With r²SCAN+rVV10, we obtain for Nb_3 on clean ZrN(100) (most stable isomer lying flat on the surface) a shortest Nb-Nb bond length in the cluster of 2.55 Å, a shortest distance to a surface N atom of 2.08 Å, a net atomic charge summed over the cluster, Bader method of -0.05 e, a ms of the cluster (Hirshfeld, net) of 2.2 μB and a binding energy of the cluster to the surface, relative to the free cluster in the same frozen geometry (positive if bound) of 9.86 eV.